outdiffusion of atomic oxygen at the cobalt/silicon-terminated CoSi(100) surface, surface coverage of 5.1 O atoms per nm², 4 per supercell, most weakly adsorbed atom going from its most favorable site no deeper than 2.15 Å to its most favorable surface site, the rest left on the surface / rev-vdW-DF2 (remark: not checked against measurements; rough, as the saddle is mainly a motion of other atoms; the saddle leads to a state with another adatom moved) / zero-point correction to the barrier: -0.03 eV / rate prefactor (300 °C): 8.1e+12 s⁻¹